formula, space group, system, method, result
pyrite-type NiAs2, Pa-3, -, PET-OMat-S (machine-learned potential), Voigt–Reuss–Hill shear modulus 49.04 GPa; VRH-averaged elastic modulus E 129.1 GPa; elastic stiffness coefficient c11 214.1 GPa; elastic stiffness coefficient c12 68.95 GPa; elastic stiffness coefficient c44 37.56 GPa; Poisson's ratio νH in the Hill approximation 0.317
rutile-type RuO2, -, "F_O, 1 out of 16", r2SCAN meta-GGA, a-axis length 4.497 Å; cell length c 3.124 Å; ⟨d⟩ from the doped site to its 3 NNs 2.090 Å; relative variation of the volume per atom 1.007 %